Simulation summary

An O atom (bonded to 4 Al at 1.86 to 2.27 Å; 6.1 Å into the amorphous Al2O3 from the interface) in a stack of a-Al₂O₃/ML-WSe₂ was studied in PBEsol ΔSCF on HSE06+D3(BJ) geometries (remark: atoms' shifts narrowly missed their lab check; one small model of the interface), where its O 1s BE shift (reference: mean peak position inside the amorphous Al₂O₃ film) equals -0.10 eV, its initial-state O 1s core-level shift with respect to the average line position inside the a-Al₂O₃ equals 0.11 eV and its final-state term of ΔEB(O 1s) relative to the mean line inside the a-Al₂O₃ equals -0.21 eV.
An O atom (neighbours In at 2.09 Å (which has 5 O), In at 2.12 Å (5 O), In at 2.12 Å (5 O); 2.35 Å from the defect) at an O vacancy (charge 0; the missing O was bonded to 3 In and 1 Ga; nearest metals In at 1.7 Å, Ga at 1.7 Å, In at 2.6 Å, In at 2.8 Å and In at 3.5 Å) in amorphous multicomponent oxide with In, Ga and Zn cations in a mole ratio of 3:1:1 was studied in r2SCAN with half a core hole (remark: such values missed their lab check; a learned potential made the glass), where its O K-edge XAS onset shift vs. the same atom in the defect-free structure equals -0.29 eV and its centre-of-gravity shift of the O K-edge absorption spectrum with respect to the same atom in the defect-free cell equals -0.54 eV.
Within PBE0-D3(BJ) on r2SCAN+rVV10 geometries, the reaction Si-O + HF → Si-F + H-O of one molecule with one Si-O bond in a-MgSiO₃ (at one 1.64 Å bond between the attacked Si (bonded to 4 O) and the leaving O (bonded to 1 Si and 2 Mg, at 125° and 141° to the bond), selected for its low transition state) (remark: a learned potential made the glass; the molecule splits at another bond first) is found to have a calculated zone-centre energy gap of the cell at the product geometry of 6.69 eV.
The etch step (*O)SiF3 + H2O(g) → *OH + SiF3(OH)(g) (H2O breaking the last Si-O back bond; once the site has reacted with 2 HF) on α-cristobalite SiO₂(101) slab terminated with F at an areal density of 4.9 nm⁻² (cell area 1.63 nm²) was studied in HSE06-D3(BJ)//r2SCAN+rVV10, where its lowest unoccupied orbital energy ε_LUMO of the slab relative to E_vac (post-step, any volatile product removed) equals -1.84 eV.
Within HSE06 on r2SCAN geometries, an O atom (bonded to 1 Ga and 3 Zn; 1.96 Å from the defect) at an O vacancy holding one H (charge -1; as H on metal; the missing O was bonded to 1 In, 1 Ga and 2 Zn; nearest metals Ga at 1.5 Å, Zn at 1.9 Å, Zn at 2.6 Å, In at 2.7 Å and Ga at 3.6 Å) in amorphous multicomponent oxide with In, Ga and Zn cations in a mole ratio of 1:3:2 (remark: such values missed their lab check; a learned potential made the glass; it may ionize in a larger cell; metals trap two of the electrons, and in HSE06 such forms are almost never as stable as charge +1) is found to have a ¹⁷O NMR quadrupolar coupling parameter C_Q of 3.29 MHz.
Within HISS, O vacancy with 2 added H atoms near the amorphous Al₂O₃/amorphous InGaZnO₄ interface (1.5 angstroms inside the InGaZnO₄ (amorphous) from interface 1) (remark: one site in one model; shallow levels aren't counted; the passivant doesn't stay bonded at the defect; includes a wider rearrangement of the stack) is found to have an energetically favored charge state with the Fermi level at the top of the valence band of amorphous InGaZnO₄ of 4 e and an equilibrium defect charge in the n-type limit, EF = EC of amorphous InGaZnO₄ of 2 e.
Within HSE06 ΔSCF on r2SCAN+rVV10 geometries, a surface O atom (bonded to H and 2 Al, and to Mo of the adsorbate; level with the adsorbate-free surface's top heavy atom) beside the adsorbed product of the step O-H* + O-MoF5* → (O)2MoF4* + HF (earlier: MoF6 binds at O-H and loses F as HF) on hydroxylated (0001) surface of α-Al₂O₃ with a bridging OH density of 15.3 nm⁻² (adsorbed at an areal density of 0.73/nm²) (remark: its lab check passed, but had no case like this; the product may have lower forms) is found to have a binding energy Eb of the oxygen 1s level with respect to the vacuum level of the surface without adsorbates (calibrated to one measured line) of 536.34 eV and a binding energy offset of the oxygen 1s photoemission peak from the substrate's own peak of 2.18 eV.
A Ga atom (bonded to 4 O; 3.16 Å from the defect) at an O vacancy holding two H (charge +2; as one H on metal and a hydroxyl; the missing O was bonded to 2 In, 1 Ga and 1 Zn; nearest metals Ga at 1.7 Å, Zn at 2.2 Å, In at 2.3 Å, In at 2.3 Å and In at 3.7 Å) in amorphous InGaZnO4 (cooled at 270 K/ps) was studied in DFT (r2SCAN) (remark: not checked against measurements; a learned potential made the glass; without the cell's charged background, about 0.2 eV higher per unit of positive charge; with the core hole its sign may differ), where its Ga 1s BE shift (initial state only) vs. mean Ga BE of the defect-free film equals 0.12 eV and its Ga 1s binding energy shift in the initial-state approximation, relative to the same atom without the defect equals 0.25 eV.
Within ωB97X-D3(BJ), gaseous PH2Et (name: ethylphosphine) is found to have a centre-to-ligand P–H distance of 1.418 angstrom, a centre-to-ligand P–C distance of 1.850 angstrom, a smallest ∠(C–P–H) of 97 deg, a widest angle at phosphorus between P–C and P–H bonds of 98 deg and a bond angle ∠(H–P–H) of 93 deg.
molybdenum deposition via MoBr₄(g) → Mo(s) + 2 Br₂(g) was studied in optB88-vdW//rev-vdW-DF2 (remark: this method missed its lab check, putting depositions too far uphill), where its electronic energy of reaction equals 2.81 eV, its reaction Gibbs energy at 200 °C with all gaseous species at partial pressures of 1 bar equals 2.33 eV, its reaction Gibbs energy at 300 °C with all gaseous species at partial pressures of 1 bar equals 2.23 eV and its reaction Gibbs energy at 400 °C with all gaseous species at partial pressures of 1 bar equals 2.14 eV.
An O atom (bonded to 4 In; 3.47 Å from the defect) at an O vacancy (charge 0; the missing O was bonded to 4 In; nearest metals In at 1.6 Å, In at 1.8 Å, In at 2.4 Å, In at 2.5 Å and In at 3.7 Å) in amorphous In₂O₃ was studied in DFT (r2SCAN) (remark: such values missed their lab check; a learned potential made the glass; the sign means little, as η is near 1), where its ¹⁷O NMR quadrupolar coupling parameter C_Q equals -2.69 MHz and its asymmetry parameter η of the electric field gradient tensor equals 0.90.
the gas-phase dissociative ionization e⁻ + Co(CO)2(NO) → Co(CO)(NO)⁺ + CO + 2 e⁻ was studied in r2SCAN-D4//ωB97X-D3(BJ) (remark: not checked against measurements), where its thermodynamic threshold energy at 0 K equals 9.70 eV.
Interstitial Ag in diamond cubic Si (space group Fd-3m) (charge +1, no free-carrier scattering, 1e20 defects/cm³, 300 K, relaxation-time approximation) was studied in HSE06 (partly with r2SCAN force constants) + T-matrix and Boltzmann transport (remark: the same calculation in r2SCAN missed its lab check on dopants that give free carriers), where its 50% accumulation frequency of the lattice thermal conductivity equals 2.6 THz and its phonon MFP at 50% thermal conductivity accumulation equals 210 nm.
the perovskite modification of PrAlO₃ (sp. gr. R3̄c, zero-stress lattice held fixed, one domain at 0 K, pseudocubic a, b, c from shortest to longest) was studied in r2SCAN+rVV10 with PBEsol's Born charges and ε∞ (remark: not checked against measurements), where its c-axis relative permittivity between −1 and +1 MV/cm equals 23.2, its c-axis induced polarization at E = 1 MV/cm equals 1.97 μC/cm² and its stored energy density at 1 MV/cm along the c axis equals 0.99 J/cm³.
Within DFT (r2SCAN), a nearest-neighbor V_Zr–F_O pair in monoclinic ordered Hf₀.₅Zr₀.₅O₂ (space group Pc) (polar orthorhombic phase, alternating Hf/Zr (001) layers, charge state -1, O site coordinated by 2 Hf (2.04–2.13 Å) and 1 Zr (2.17 Å)) (remark: such values missed their lab check) is found to have an initial-state O 1s core-level binding energy shift relative to the pristine crystal for an atom 4.3 Å from the defect center of -0.10 eV.
The 1/6⟨2-203⟩ Frank–Shockley partial in hexagonal zinc monoxide (ZnO) (space group P6₃mc) (b = 1/6⟨2-203⟩, line direction ⟨11-20⟩, stacking fault on (0001), lowest-energy core structure found, dislocation dipole array with core separation 13 Å) was studied in dielectric-dependent r2SCAN hybrid on r2SCAN geometries (remark: not checked against measurements), where its total energy per unit length of dislocation line, E_core + Eel + ESF, O/Zn core average equals 1.251 eV/Å.
Within PBEsol ΔSCF on r2SCAN geometries, a Si_Ga center in gallium monophosphide (GaP) (charge +1, atom: P with 1 Si at 2.28 Å and 3 Ga at 2.40 Å, 2.3 Å from the defect) (remark: such values missed their lab check, which had only other elements) is found to have a P 2p core-level shift relative to the perfect crystal of 0.65 eV.
V_O near an interface of HfO₂/SiO₂/Si(001) (amorphous HfO₂ side of the first SiO₂/HfO₂ boundary, interface 2, depth 3.5 Å, site coordinated to 3 Hf) was studied in TASK (remark: one site in one model; a metastable level in HSE06; the glass itself may hold the carrier; a nearby site is lower; a lower state of another sort isn't counted; the same calculation in HSE06 missed its lab check), where its ε(+1/0) − E_VBM, Si equals 0.71 eV.
A Zn atom (bonded to 4 O and 1 H; to 4 O without the defect; 2.01 Å from the defect) at interstitial H (charge -1; as H on metal; nearest metals Zn at 1.6 Å, Zn at 2.0 Å, Ga at 2.5 Å, In at 3.2 Å and In at 3.2 Å) in amorphous In-Ga-Zn oxide (In:Ga:Zn = 4:2:3) was studied in DFT (r2SCAN) (remark: not checked against measurements; a learned potential made the glass; usually not the lowest form at this charge; without the cell's charged background, about 0.2 eV higher per unit of positive charge; with the core hole its sign may differ), where its Zn 1s BE shift (initial state only) vs. mean Zn BE of the defect-free film equals -0.25 eV and its Zn 1s binding energy shift in the initial-state approximation, relative to the same atom without the defect equals -0.26 eV.
HfF4 adsorbed on amorphous HfO2 with 6.7 OH per nm² (coverage 0.84 per nm², intact) was studied in r2SCAN+rVV10 (remark: not checked against measurements; one small patch, and a learned potential made the glass), where its E_slab+ads − E_slab − E_ads,free equals -3.47 eV.
Within PBE0-D3(BJ)//ωB97X-D3(BJ), the removal of one fluorine atom from an isolated BF(OH) molecule to leave B(OH) (remark: not checked against measurements) is found to have a D_0 of 5.25 eV.
An O atom (bonded to 2 In and 1 Ga; 2.34 Å from the defect) at interstitial H (charge -1; as H on metal; nearest metals In at 1.8 Å, Ga at 2.1 Å, In at 2.3 Å, Ga at 3.3 Å and In at 3.4 Å) in amorphous In-Ga oxide (In:Ga = 1:1) was studied in HSE06 on r2SCAN geometries (remark: such values missed their lab check; a learned potential made the glass; usually not the lowest form at this charge), where its ¹⁷O NMR quadrupolar coupling parameter C_Q equals 5.62 MHz.
gaseous Ru(PF3)2 (name: bis(trifluorophosphine)ruthenium) was studied in ωB97X-D3(BJ) (remark: a ground state's spin is unsure), where its ZPE equals 0.572 eV.
A Cl atom (bonded to Hf; one of 2 alike) of intact adsorbed HfCl4 on bare (110) face of InP (adsorbed at an areal density of 0.68/nm²) was studied in r2SCAN ΔSCF on r2SCAN+rVV10 geometries (remark: its lab check passed, but had no case like this), where its binding energy Eb of the chlorine 2p3/2 level with respect to the vacuum level of the surface without adsorbates (calibrated to one measured line) equals 203.62 eV.